First-principles data

| Formula | Symmetry | System | Theory | Result |
|---|---|---|---|---|
| triclinic Mo2NbLa2TlO12 | P-1, triclinic | - | G0W0 with spin-orbit coupling | theoretical band gap 5.0 eV |
| tetragonal InY3N3 | P4/mmm, tetragonal | spin-orbit: if heavy | isotropic Eliashberg theory in r2SCAN | superconducting temperature by isotropic Eliashberg theory 3.1 K |